First-principles data

Compound  Symmetry  Theory  Result
TaWGe  P-62m, hexagonal  r²SCAN  interband ε_2 at 3 eV 22; interband ε_2 at 5 eV 12
PtBe12  I4/mmm  r²SCAN  intraband plasma frequency 4.21 eV; √⟨v_F²⟩ 6.76 ×10⁵ m/s; ρλ 19.7 ×10⁻¹⁶ Ω m²; minimum unscreened plasma frequency 3.67 eV; maximum plasma frequency 5.11 eV; ρλ along the most favorable axis 13.4 ×10⁻¹⁶ Ω m²